{"compound": "gaseous SiN", "system": "name: silicon mononitride", "method": "binary-encounter-Bethe (BEB) theory on Hartree-Fock orbitals with an ωB97M-V threshold", "remark": "not checked against measurements", "electron collisional ionisation rate coefficient in a Maxwellian plasma with kT_e = 2 eV [m³/s]": 1.5e-16, "electron collisional ionisation rate coefficient in a Maxwellian plasma with kT_e = 3 eV [m³/s]": 1.2e-15, "electron collisional ionisation rate coefficient in a Maxwellian plasma with kT_e = 5 eV [m³/s]": 7.7e-15, "electron collisional ionisation rate coefficient in a Maxwellian plasma with kT_e = 10 eV [m³/s]": 3.8e-14}
{"compound": "gaseous Ru(OH)2", "system": "name: dihydroxoruthenium", "method": "binary-encounter-Bethe (BEB) theory on Hartree-Fock orbitals with an ωB97M-V threshold", "remark": "not checked against measurements; Hartree-Fock's electronic state may differ from DFT's", "electron collisional ionisation rate coefficient in a Maxwellian plasma with kT_e = 2 eV [m³/s]": 1.6e-16, "electron collisional ionisation rate coefficient in a Maxwellian plasma with kT_e = 3 eV [m³/s]": 1.4e-15, "electron collisional ionisation rate coefficient in a Maxwellian plasma with kT_e = 5 eV [m³/s]": 9.6e-15, "electron collisional ionisation rate coefficient in a Maxwellian plasma with kT_e = 10 eV [m³/s]": 5.3e-14}